Simulation summary

r2SCAN gives Ni impurity at the Sigma 11 (113) symmetric tilt boundary about [1-10] in fcc Rh (substituting for Rh 2.3 Å from the boundary plane, one solute atom per 0.84 nm²) (remark: this method missed its lab check) a segregation energy from a substitutional site in bulk Rh (negative if bound) of 0.02 eV.